First-principles data

* Si(100)-(2×1) with H-Si-Si-H surface dimers, reaction Si-H* + SiPh(OMe)3 → Si-SiPh(OMe)2* + MeOH (ligand exchange on a hydrogen-ended surface), lateral cell area of 1.18 nm²: RPBE//r²SCAN+rVV10 (remark: not checked against measurements) adsorption energy before reaction, E(adsorbed) − E(separated) 0.39 eV, E(separated products) − E(separated reactants) 1.16 eV, reaction energy from separated reactants to adsorbed products, before desorption 1.29 eV, energy required to desorb the gaseous product -0.12 eV